Q: What does MACE-MPA-0 (machine-learned potential) give for β-quartz silicon(IV) oxide?
A: The E − E(P6422) is 0.00 meV/atom.